| Formula | Symmetry | Case | Method | Remark | Formation energy per atom relative to the bulk compound at 0 K (chemical potential of excess atoms taken from silicon in the diamond structure) [eV per atom] | Surface energy per nominal area at 0 K (excess atoms referenced to diamond-cubic Si) [J m-2] |
|---|---|---|---|---|---|---|
| TiSi₂ (titanium disilicide) | No. 63 | unsupported (010) film with a thickness of 2.93 nm, made, 21 atomic layers thick, Si surface and Ti subsurface layers on each side, 1.99 Å apart before relaxation | PBEsol on rescaled r2SCAN geometries | not checked against measurements | 0.102 | 1.72 |